First-principles data

In₃Ga₃NSb₅ (space group Pmm2) by DFT-HSE06 => calculated band gap 0.00 eV
TiPSe (space group Immm) by AM05 => calculated band gap 0.00 eV
27H-silicon carbide, under biaxial strain of +0.5% in the (0001) plane by AK13 => calculated band gap 2.77 eV [expt.: unstrained SiC (phase not stated): band gap 3.26 eV]
Ga5PAs4 (space group Imm2), +1.5% biaxial strain in the (001) plane by WC => calculated band gap 0.51 eV [expt.: GaP0.2As0.8 (alloy, F-43m): band gap 1.67 eV (polycrystal, 1e+17 carriers per cm³, 300 K, direct, electroreflectance)]
sodium hexafluorochromate(III) (space group P3̄1c) by r2SCAN+rVV10 => calculated band gap 3.76 eV
A15 Ta₃Sn, +3% axial strain in the [111] direction by OFR2 => calculated band gap 0.00 eV [expt.: unstrained Ta3Sn (A15, Pm-3n): band gap 0 eV (a metal, no gap)]
LaPd (space group Pnma) by DFT-PBEsol => calculated band gap 0.00 eV
CTe2 (space group Ibam), started as C2/c by rVV10 (remark: doubtful: the gap is so narrow that the bands may be crossed or inverted) => calculated band gap 0.03 eV